Crystal; Case; Functional; Remark; Average length of the bonds undergoing the stretching vibration [Å]
α-cristobalite SiO2(101) with a single-silanol density of 4.9 nm⁻²; band of the O-H stretch of OH bonded to Si (2 modes per cell) at the reacting site after the step O-Hf(C5H5)2Cl* + H2O → O-Hf(C5H5)2(OH)* + HCl (earlier: HfCp2Cl2 binds at O-H and loses Cl as HCl), slab model with a cell area of 1.6 nm²; DFT (PBEsol); "another conformer than in r2SCAN+rVV10; the product may have lower forms"; 0.972